Simulation summary

At the r2SCAN+U level, tetragonal Mg$_{30}$CoMnO$_{32}$ in P4/mmm shows a formation energy of a surface O vacancy of 6.32 eV.